Crystal & Symmetry & System & Theory & Remark & Energy of formation [eV] \\
\hline
alpha-Si$_{3}$N$_{4}$ & - & neutral N vacancy defect (Vac$_\text{N}$) (site 2 of 4), 28-atom host supercell, N-rich regime & DFT-PBEsol & doubtful & 5.58 \\
Ge$_{3}$Si$_{3}$N$_{8}$ & R$\bar{3}$m, no. 166 & neutral N vacancy defect (Vac$_\text{N}$) (next to 3 Ge and 1 Si), vs. pure elements, 28 atoms/cell & DFT (LDA) & - & 4.34 \\